DFT results

| Compound | Symmetry | Case | Functional | Remark | Substitution energy [eV] |
|---|---|---|---|---|---|
| WC-type ruthenium monoboride | - | Sb_Ru, 1 of 18 replaced | r2SCAN+SOC | doubtful: it includes the strain energy of another functional's geometry | 5.09 |
| NiAs-type AlP | P63/mmc | Co substituting for Al, 1 in 18 | mBEEF | doubtful: it includes the strain energy of another functional's geometry | 0.72 |
| CsCeCuS3 | Cmcm | La_Ce, 1 of 6 replaced | DFT-PBEsol | - | 0.83 |
| NaZr2VF11 | C2/m | O_F (site 4 of 5), 1 of 22 replaced | DFT (LDA) | doubtful: it includes the strain energy of another functional's geometry | 0.91 |
| Sr2TeH2 | I4/mmm | I_Te, 1 of 9 replaced | DFT-PBEsol | - | 0.47 |
| CaNi4Ga8 | C2/m | Al substituting for Ni, 1 in 8 | DFT (r2SCAN) | - | 0.95 |
| Co3Si | P63/mmc | Cd substituting for Co, 1 in 18 | vdW-DF-cx | doubtful: it includes the strain energy of another functional's geometry | 2.34 |
| BaCaMg | I4mm | Zn_Mg, 1 of 9 replaced | AM05 | doubtful: it includes the strain energy of another functional's geometry | -0.11 |